Simulation summary

BaGa3Si (I4mm)
functional: SOGGA
density of states within about 0.4 eV of the Fermi level: 0.281 states/eV per atom

rhombohedral Nb6 Zn7 (R3̄m), Ta_Nb (15-fold site), 1 out of 24
functional: HSE
density of states within about 0.4 eV of the Fermi level: 0.433 states/eV per atom

tetragonal Al1 Co2 Mn1 (P4/mmm), Si_Al, 1 out of 8
functional: r²SCAN
density of states within about 0.4 eV of the Fermi level: 0.561 states/eV per atom
spin polarisation near the Fermi level: 33.40 %
net spin moment of the cell: 33.34 μB
largest spin moment on one atom: 3.066 μB

ThSi2-type yttrium disilicide (I4₁/amd), Sb_Si, 1 out of 36
functional: r2SCAN+SOC
density of states within about 0.4 eV of the Fermi level: 0.387 states/eV per atom

6H-BaRuO3 (P63/mmc), Ca substituting for Ba (site 2 of 2), 1 in 6
functional: r²SCAN
density of states within about 0.4 eV of the Fermi level: 0.665 states/eV per atom

SrRhGa3 (I4mm), neutral Rh vacancy, 25-atom cell
functional: HISS
density of states within about 0.4 eV of the Fermi level: 0.401 states/eV per atom

1T-NbS2 (P-3m1), Zn substituting for Nb, 11.1% Zn
functional: r2SCAN+D3(BJ)
density of states within about 0.4 eV of the Fermi level: 0.423 states/eV per atom

γ-Nb₄N₃ (I4/mmm), Ir_Nb (5-fold site), 1 out of 20
functional: HSEsol
density of states within about 0.4 eV of the Fermi level: 0.339 states/eV per atom